Computed values

ScGa₂Y₃N₆ [C2/m, no. 12] / PBE0 / theoretical E_g (direct) 3.131 eV
LuBiSc₂O₆ [R32, no. 155] / PW91 / theoretical E_g (direct) 1.682 eV
Be₂YN₂Cl [P-6m2, no. 187], +1.6% biaxial strain parallel to (0001) / HSE06@PBE / theoretical E_g (direct) 3.164 eV
TaVO5 [Cmcm], at 6 GPa / PBEsol / theoretical E_g (direct) 1.227 eV